Computed values

Q: What does ωB97X-D3(BJ) give for gaseous CoCl2(NH3) (name: amminedichlorocobalt)?
A: The zero-point energy E_ZP is 1.113 eV, the smallest harmonic wavenumber is 63 1/cm and the highest harmonic vibrational frequency is 3617 1/cm.

Task: estimate the ωB97X-D3(BJ) result for gaseous MoI5⁻ (triplet, anion of: molybdenum pentaiodide).
Answer: zero-point energy E_ZP 0.096 eV, smallest harmonic wavenumber 32 1/cm and highest harmonic vibrational frequency 279 1/cm

Task: estimate the ωB97X-D3(BJ) result for gaseous MnO2Cl⁺ (doublet, cation of: chlorodioxomanganese).
Answer: zero-point energy E_ZP 0.147 eV

Q: What does ωB97X-D3(BJ) give for gaseous WS3⁻ (doublet, anion of: tungsten trisulfide)?
A: The zero-point energy E_ZP is 0.121 eV.

Q: What does ωB97X-D3(BJ) give for gaseous SeO2Cl (name: chlorodioxoselenium)?
A: The zero-point energy E_ZP is 0.191 eV.

Q: What does ωB97X-D3(BJ) give for gaseous ScCl2(OMe) (name: dichloro(methoxo)scandium)?
A: The zero-point energy E_ZP is 1.205 eV, the smallest harmonic wavenumber is 54 1/cm and the highest harmonic vibrational frequency is 3120 1/cm.

Task: estimate the ωB97X-D3(BJ) result for gaseous AlH(OH2)⁺ (doublet, cation of: aquahydridoaluminium).
Answer: zero-point energy E_ZP 0.839 eV, smallest harmonic wavenumber 365 1/cm and highest harmonic vibrational frequency 3813 1/cm

Q: What does ωB97X-D3(BJ) give for gaseous CHFBr2⁻ (doublet, in loosely held pieces, anion of: dibromofluoromethane)?
A: The zero-point energy E_ZP is 0.471 eV, the smallest harmonic wavenumber is 36 1/cm and the highest harmonic vibrational frequency is 2978 1/cm.

Q: What does ωB97X-D3(BJ) give for gaseous BMe2(NH3) (name: amminedimethylboron)?
A: The zero-point energy E_ZP is 3.158 eV.

Task: estimate the ωB97X-D3(BJ) result for gaseous SiH3(SiMe3) (name: (trimethylsilyl)silane).
Answer: zero-point energy E_ZP 3.716 eV

Q: What does ωB97X-D3(BJ) give for gaseous NbI (name: niobium monoiodide)?
A: The zero-point energy E_ZP is 0.015 eV and the harmonic vibrational frequency is 242 1/cm.

Q: What does ωB97X-D3(BJ) give for gaseous SO⁺ (doublet, cation of: sulfur monoxide)?
A: The zero-point energy E_ZP is 0.089 eV and the harmonic vibrational frequency is 1441 1/cm.

Q: What does ωB97X-D3(BJ) give for gaseous PbF3⁻ (singlet, anion of: lead trifluoride)?
A: The zero-point energy E_ZP is 0.109 eV.

Q: What does ωB97X-D3(BJ) give for gaseous MnS (name: manganese monosulfide)?
A: The zero-point energy E_ZP is 0.033 eV and the harmonic vibrational frequency is 532 1/cm.

Q: What does ωB97X-D3(BJ) give for gaseous InOBr⁺ (doublet, rearranged, cation of: bromooxoindium)?
A: The zero-point energy E_ZP is 0.063 eV.

Task: estimate the ωB97X-D3(BJ) result for gaseous SnH3Br⁻ (doublet, anion of: bromotrihydridotin).
Answer: zero-point energy E_ZP 0.496 eV, smallest harmonic wavenumber 127 1/cm and highest harmonic vibrational frequency 1814 1/cm

Task: estimate the ωB97X-D3(BJ) result for gaseous CoH(CO)⁻ (doublet, anion of: carbonylhydridocobalt).
Answer: zero-point energy E_ZP 0.352 eV, smallest harmonic wavenumber 257 1/cm and highest harmonic vibrational frequency 1923 1/cm

Task: estimate the ωB97X-D3(BJ) result for gaseous PH2(OH)⁺ (doublet, cation of: hydroxyphosphine).
Answer: zero-point energy E_ZP 0.859 eV, smallest harmonic wavenumber 407 1/cm and highest harmonic vibrational frequency 3757 1/cm

Q: What does ωB97X-D3(BJ) give for gaseous Ag(CO)⁺ (singlet, cation of: carbonylsilver)?
A: The zero-point energy E_ZP is 0.189 eV.

Q: What does ωB97X-D3(BJ) give for gaseous Ru(allyl)(CO)3 (name: (allyl)tricarbonylruthenium)?
A: The zero-point energy E_ZP is 2.628 eV.

Q: What does ωB97X-D3(BJ) give for gaseous WS2 (name: tungsten disulfide) (remark: a ground state's spin is unsure)?
A: The zero-point energy E_ZP is 0.082 eV.

Q: What does ωB97X-D3(BJ) give for gaseous Ir(acac)(CO)2 (name: (acetylacetonato)dicarbonyliridium)?
A: The zero-point energy E_ZP is 3.593 eV.

Q: What does ωB97X-D3(BJ) give for gaseous HfF2⁺ (doublet, cation of: hafnium difluoride)?
A: The zero-point energy E_ZP is 0.103 eV.

Task: estimate the ωB97X-D3(BJ) result for gaseous YH2(OH)⁺ (doublet, rearranged, cation of: dihydrido(hydroxo)yttrium).
Answer: zero-point energy E_ZP 0.711 eV, smallest harmonic wavenumber 151 1/cm and highest harmonic vibrational frequency 4281 1/cm

Task: estimate the ωB97X-D3(BJ) result for gaseous TaI5 (name: tantalum pentaiodide).
Answer: zero-point energy E_ZP 0.092 eV, smallest harmonic wavenumber 21 1/cm and highest harmonic vibrational frequency 237 1/cm

Task: estimate the ωB97X-D3(BJ) result for gaseous Mo(iPrCp)⁺ (triplet, rearranged, cation of: (isopropylcyclopentadienyl)molybdenum).
Answer: zero-point energy E_ZP 4.600 eV

Task: estimate the ωB97X-D3(BJ) result for gaseous SnH2(NH2) (name: amidodihydridotin).
Answer: zero-point energy E_ZP 1.025 eV, smallest harmonic wavenumber 235 1/cm and highest harmonic vibrational frequency 3657 1/cm

Q: What does ωB97X-D3(BJ) give for gaseous VBr⁻ (quartet, anion of: vanadium monobromide) (remark: a ground state's spin is unsure)?
A: The zero-point energy E_ZP is 0.014 eV and the harmonic vibrational frequency is 230 1/cm.

Q: What does ωB97X-D3(BJ) give for gaseous BMe(AsH3)⁺ (doublet, cation of: (arsine)(methyl)boron)?
A: The zero-point energy E_ZP is 1.724 eV.

Task: estimate the ωB97X-D3(BJ) result for gaseous AsHCl2⁺ (doublet, cation of: dichloroarsine).
Answer: zero-point energy E_ZP 0.294 eV

Task: estimate the ωB97X-D3(BJ) result for gaseous TiCl4(OH2) (name: aquatetrachlorotitanium).
Answer: zero-point energy E_ZP 0.844 eV, smallest harmonic wavenumber 68 1/cm and highest harmonic vibrational frequency 3905 1/cm

Task: estimate the ωB97X-D3(BJ) result for gaseous SiMe(NH2) (name: amido(methyl)silicon).
Answer: zero-point energy E_ZP 1.708 eV, smallest harmonic wavenumber 55 1/cm and highest harmonic vibrational frequency 3687 1/cm